## orthorhombic Hf3AlN (001)/monoclinic Ga2Se3 (010) stack
r2SCAN+rVV10 results
minimum distance across the interface d_min: 2.62 Å
interfacial dipole: -0.675 eV

## P63/mmc La(0001) on R-3c Ga2O3(0001)
r2SCAN+rVV10 results
minimum distance across the interface d_min: 2.43 Å
interfacial dipole: -0.285 eV